Computed values

[r²SCAN] YbZn2As2 in P-3m1: quadrupole coupling size (As) = 15.1 MHz, highest NQR line (As) = 7.57 MHz
[r²SCAN] Mg3IrPt2In3 in P-62m: quadrupole coupling size (In) = 207 MHz, highest NQR line (In) = 34.2 MHz
[r2SCAN+rVV10] KNbOI4 in C2: quadrupole coupling size (Nb) = 103 MHz, highest NQR line (Nb) = 17.2 MHz, field gradient Vzz (O) = -2.01 ×10²¹ V/m², field gradient's asymmetry (O) = 0.21, quadrupole coupling size (O) = 1.25 MHz, highest NQR line (O) = 0.371 MHz
[r2SCAN+U] Sr2CoPtO6 in P-1: quadrupole coupling size (Co) = 149 MHz, highest NQR line (Co) = 31.8 MHz
[r²SCAN] LiBi3O4Br2 in Amm2: quadrupole coupling size (O) = 3.57 MHz, highest NQR line (O) = 1.07 MHz
[r²SCAN] Ba2LuO4 in I4/mmm: quadrupole coupling size (Lu) = 1164 MHz, highest NQR line (Lu) = 249 MHz
[r2SCAN+U] MgZnNiF6 in P-31c: quadrupole coupling size (Zn) = 4.40 MHz, highest NQR line (Zn) = 1.32 MHz, field gradient Vzz (Ni) = -0.127 ×10²¹ V/m², field gradient's asymmetry (Ni) = 0.00, quadrupole coupling size (Ni) = 0.496 MHz, highest NQR line (Ni) = 0.248 MHz
[r²SCAN] ZnSbF5 in P2_1/c: quadrupole coupling size (Sb) = 322 MHz, highest NQR line (Sb) = 96.6 MHz
[r²SCAN] CaPdAl in Imma: quadrupole coupling size (Pd) = 91.9 MHz, highest NQR line (Pd) = 24.8 MHz, field gradient Vzz (Al) = 0.45 ×10²¹ V/m², field gradient's asymmetry (Al) = 0.93, quadrupole coupling size (Al) = 1.61 MHz, highest NQR line (Al) = 0.431 MHz
[r²SCAN] KTiS2 in R3m: quadrupole coupling size (Ti) = 6.55 MHz, highest NQR line (Ti) = 1.40 MHz
[r2SCAN+rVV10] Sr4AuBi2Sb2 in C2/m: quadrupole coupling size (Bi) = 844 MHz, highest NQR line (Bi) = 129 MHz, field gradient Vzz (Sb) = 21.4 ×10²¹ V/m², field gradient's asymmetry (Sb) = 0.10, quadrupole coupling size (Sb) = 281 MHz, highest NQR line (Sb) = 84.0 MHz
[r²SCAN] Ti5GeSb3 in P6_3/mcm: quadrupole coupling size (Sb) = 110 MHz, highest NQR line (Sb) = 29.4 MHz